First-principles data

According to HSE06, Ba₂CuNiO₄ (C2/m, monoclinic) has a shortest Cu–X distance (X in the first shell) of 1.953 Å and a longest Cu–neighbour distance in the first coordination sphere of 1.953 Å. At the r2SCAN level, Ir₂Rh₂Cu (Cm, monoclinic) shows a shortest Cu–X distance (X in the first shell) of 2.652 Å and a longest Cu–neighbour distance in the first coordination sphere of 2.690 Å.